Task: estimate the HSE06 result for a Si dangling bond (backed by three N) with the Si replaced by As, near the interface of Si3N4 on the polar faces of GaN (5.1 Å deep in a-Si3N4 on N-face GaN (000-1), interface 2) (remark: one site in one model; this method missed its lab check).
Answer: ε(0/-1) − E_VBM, GaN 2.81 eV

Task: estimate the r²SCAN result for a near-interface H interstitial at SiO2 on GaN(1-100) (site in a-SiO2 at 3.3 Å from interface no. 1, bound to 1 O in the +1 state and to 1 Si in the -1 state) (remark: one site in one model; a metastable level in HSE06; the same calculation in HSE06 missed its lab check).
Answer: ε(0/-1) − E_VBM, GaN 0.99 eV

Task: estimate the r²SCAN result for Si on Ga's site with added H near the interface of pseudomorphic Al0.25Ga0.75N on GaN(0001) (3.6 Å into the GaN from interface 1, the Ga face, (0001), of GaN against Al0.25Ga0.75N) (remark: one site in one model; a metastable level in HSE06; the passivant doesn't stay bonded at the defect; the same calculation in HSE06 missed its lab check).
Answer: ε(+1/0) − E_VBM, GaN 0.79 eV